With PBE, we obtain for BeCo2O3 (space group Imm2) (remark: not the ground state) a formation energy of -1.31 eV/atom.
Calculations on V3Ag2S6Te (space group P-62m) with PBEsol yield a formation energy of -0.83 eV/atom.
With MS2, we obtain for Ge2Pb3C3Sn2 (space group P3m1) (remark: doubtful: it includes the strain energy of another functional's geometry) a formation energy of 0.92 eV/atom.
Calculations on lithium niobate (space group Amm2) with LDA yield a formation energy of -2.86 eV/atom. Experiment gives LiNbO3 (hexagonal, R3c) a formation enthalpy of -1365.2 kJ/mol, or -2.8299 eV/atom (298 K).
Calculations on GaInY3N5 (space group R3m) with LDA yield a formation energy of -1.24 eV/atom.
With AM05, we obtain for CdSn3O4 (space group P3m1) a formation energy of -1.09 eV/atom.
With PET-OMat-S (machine-learned potential), we obtain for TaSi4C5 (space group P3m1) a formation energy of -0.11 eV/atom.
With rSCAN, we obtain for Fe2Co2Mn (space group I4mm) (remark: doubtful: it includes the strain energy of another functional's geometry) a formation energy of 0.54 eV/atom.
With PBE, we obtain for HfCr2Si2 (space group Pbcm) a formation energy of -0.45 eV/atom.
With r2SCAN, we obtain for ordered Ti0.5Hf0.5N (space group P-6m2) (remark: doubtful: it includes the strain energy of another functional's geometry) a formation energy of -1.82 eV/atom.
Calculations on ordered CdGe0.5Si0.5O3 (space group R3) with LDA (remark: doubtful: it includes the strain energy of another functional's geometry) yield a formation energy of -2.01 eV/atom.
With PBE, we obtain for ordered PtGe0.25Si0.75 (space group R3m) (remark: doubtful: it includes the strain energy of another functional's geometry) a formation energy of -0.44 eV/atom.
Calculations on ordered Zr0.5Ti0.5Si (space group Pmmn) with PBE yield a formation energy of -0.56 eV/atom.
With PET-OMat-S (machine-learned potential), we obtain for Hg5Zn3SSe7 (space group R3m) a formation energy of -0.35 eV/atom.
With PBEsol, we obtain for ordered Ge0.25Si0.75C (space group Cm) a formation energy of 0.56 eV/atom.
With PET-OMat-S (machine-learned potential), we obtain for trizinc diantimonide (space group Pn-3m) a formation energy of 0.11 eV/atom. Experimentally, Zn3Sb2 (phase not stated) has a formation enthalpy of -30.5 kJ/mol (298 K).
With LDA, we obtain for ordered Al0.25Ga0.75N (space group Cm) a formation energy of -1.04 eV/atom.
Calculations on K2SbNbO6 (space group P4/mmm) with LDA (remark: doubtful: it includes the strain energy of another functional's geometry) yield a formation energy of -2.40 eV/atom.
Calculations on ordered Hf0.5Zr0.5O2 (space group Pc) with PBEsol yield a formation energy of -3.61 eV/atom.
Calculations on InAuPd2 (space group Fm-3m) with PET-OMat-S (machine-learned potential) yield a formation energy of -0.41 eV/atom.
With PBE, we obtain for Ga8CrSm2 (space group P4/mmm) a formation energy of -0.38 eV/atom.
With PBEsol, we obtain for VNbO4 (space group I41md) a formation energy of -2.62 eV/atom.
With PBE, we obtain for brownmillerite barium indate a formation energy of -2.04 eV/atom.
With PBE+D3(BJ), we obtain for ordered WS1.5Te0.5 (space group Imm2) a formation energy of -0.70 eV/atom.